Computed values

YSc3In2N6 [P2/m] by vdW-DF3-opt2 -> average volume per atom 12 Å^3/atom
BiSbSSe2 [C2/m] by HSE06+D3(BJ) -> average volume per atom 26 Å^3/atom
BaGeAs₂O₈ [C2/m], (001) in-plane biaxial strain of -3% by rMS-RPBEl -> average volume per atom 14 Å^3/atom
hafnium monosulfide (HfS) [I4₁md] by DFT (LDA) -> average volume per atom 16 Å^3/atom